First-principles data

formula	theory	remark	surface reaction energy ΔE, each adsorbate in its own cell [eV]
breakdown of CHCHC(O)CHCHCCH already adsorbed on molybdenum (110) into CHCHC(O)CHCHC* and CH*	RPBE//rev-vdW-DF2	not checked against measurements	-0.54